DFT results

| formula | symmetry | system | functional | remark | result |
|---|---|---|---|---|---|
| tetragonal Al₂Ga₃Sc₃N₈ | P4̄, #81 | neutral Al-site vacancy (site 1 of 2), 32-atom cell | HSE06 | - | computed E_gap (HOMO-LUMO) 0.000 eV; total magnetization of the cell 1 Bohr magnetons; highest spin magnetic moment among all atomic sites 0.181 Bohr magnetons |
| Ba2SiO2S2 | P21/m | - | HSE12s | - | computed E_g (direct) 4.492 eV |
| tetragonal CuAu₄ | I4/m, #87 | - | TM | - | D(E) averaged from about 0.2 eV below to about 0.2 eV above E_F 0.286 states/eV per atom |
| monoclinic AlY₄SiNO₈ | P2₁/c, #14 | S substituting for N, 1 in 4 | MVS | - | total magnetization of the cell 1.011 Bohr magnetons; highest spin magnetic moment among all atomic sites 0.105 Bohr magnetons |
| monoclinic ZnMgSSe | Pm, #6 | - | HSE06 | - | Zn₂SSe–Mg₂SSe mixing energy (Pmn21 endmembers as reference) 11.27 meV atom⁻¹ |
| Sr2CaIn2As4 | P-1 | neutral O interstitial, 36-atom cell, from the pure elements | LDA | doubtful: it includes the strain energy of another functional's geometry | defect formation enthalpy ΔH_f -2.74 eV |
| TaGaOCl4 | C2 | sheet, 1 layer | PBEsol | - | hole effective mass (harmonic mean over directions) 0.669 m_0 |
| tetragonal Ti₅ZrC₆ | P4/mmm, #123 | neutral Zr-site vacancy, 48-atom cell, from the pure elements | SevenNet-0 (machine-learned potential) | - | defect formation enthalpy ΔH_f 6.90 eV |
| LaNi3Zn2 | - | (110) film, about 12 Å thick (on the ordered crystal's own axes), with Pt for the outermost Ni | PBEsol | - | computed electronic band gap 0.00 eV |
| monoclinic WCrN₂ | Cm, #8 | neutral N self-interstitial, 32-atom cell | MVS | - | D(E) averaged from about 0.4 eV below to about 0.4 eV above E_F 0.337 states/eV per atom; total magnetization of the cell 0.010 Bohr magnetons; highest spin magnetic moment among all atomic sites 3.091 Bohr magnetons |
| CaYRh4Ge4 | P4/mmm | Sc substituting for Y, 1 in 4 | HSE06 | - | ΔE_sub 0.78 eV |
| TaW | P-1 | - | r2SCAN+SOC | - | D(E) averaged from about 0.4 eV below to about 0.4 eV above E_F 0.703 states/eV per atom |
| MoSi2-type Al₂Os | - | - | TASK | - | computed electronic band gap 0.71 eV |
| davemaoite (CaSiO₃) | Pm3̄m, #221 | Mo substituting for Si, 1 in 8 | SCAN+rVV10 | doubtful: differences from other cells or methods may come from unequal k-meshes, smearings or other settings | highest spin magnetic moment among all atomic sites 1.593 Bohr magnetons |
| rhombohedral PtCo₂Ir(112̄0) surface | R3̄m, #166 | 6.6 Å film | SOGGA | doubtful: it includes the strain energy of another functional's geometry | surface energy 2.83 J m-2 |
| tetragonal EuFCl(100) surface | P4/nmm, #129 | 10.1 Å film | PBEsol | - | nearest-neighbor distance averaged over all atoms 2.578 Å; slab thickness between the outermost nuclei 8.329 Å; shortest nearest-neighbor distance 2.342 Å |